Computed values

The As interstitial in ordered Hf₀.₅Zr₀.₅O₂ [Cmmm] was studied in G0W0 from r2SCAN + r2SCAN relaxation energies (remark: a lower state may be missing; the host's gap may be too narrow; the carriers probably lie mostly on the host's atoms; not converged with the cell's size; not checked against measurements), where its transition level above valence band (-1/-3) equals 3.97 eV. Within r2SCAN+rVV10 + SOC, free-standing 2H-MoSe₂ monolayer with an Se interstitial inside the layer (remark: the same atoms are lower as another defect; such values missed their lab check) is found to have a transition level above valence band (+2/+1) of -0.37 eV, a transition level below conduction band (+2/+1) of 1.84 eV, a transition level relative to the vacuum level (+2/+1) of -5.85 eV, a transition level above valence band (+1/0) of 0.44 eV, a transition level below conduction band (+1/0) of 1.02 eV and a transition level relative to the vacuum level (+1/0) of -5.04 eV. A substitutional Sb impurity at the C site in 4H-SiC (substitutional site 2b, coordination number 4 with Si ligands, mean bond length at the site 1.88 Å) was studied in DFT-HSE06 (remark: a less sure level; may be too deep; the host's gap may be too narrow; this method missed its lab check), where its transition level above valence band (+1/0) equals 2.95 eV and its transition level below conduction band (+1/0) equals 0.19 eV. A substitutional La impurity at the Si site in zircon (ZrSiO₄) was studied in DD-RSH-CAM (remark: less sure for a partly filled d or f shell; a charge may not be stable; this method missed its lab check), where its transition level above valence band (+1/0) equals 3.08 eV, its transition level below conduction band (+1/0) equals 4.90 eV, its transition level above valence band (0/-1) equals 3.15 eV and its transition level below conduction band (0/-1) equals 4.83 eV.